Simulation summary

O vacancy with added H near the amorphous Al₂O₃/amorphous InGaZnO₄ interface, 2.5 Å into the amorphous InGaZnO4 from interface 2 by r2SCAN (remark: one site in one model; a nearby site is lower; a lower state of another sort isn't counted; a lower structure may be missing; the passivant doesn't stay bonded at the defect; binding against interstitial H probably comes from the glass's unlike sites, not an attraction; includes a wider rearrangement of the stack; its depth differs with its charge; not checked against measurements) -> H binding energy relative to interstitial H 4.7 Å into a-InGaZnO₄, positive if bound, EF at midgap of a-InGaZnO₄ 0.53 eV